Simulation summary

DFT-r2SCAN predicts that an O vacancy with added H near the interface of SiO2 on the polar faces of 4H-SiC (0.9 Å deep in amorphous SiO2 measured from interface 1, SiO2 on the (0001) Si face of 4H-SiC) (remark: one site in one model; the passivant doesn't stay bonded at the defect; the same calculation in HSE06 missed its lab check) has a transition level above valence band of 4H-SiC (+1/0) of 1.14 eV and a transition level above valence band of 4H-SiC (0/-1) of 2.17 eV.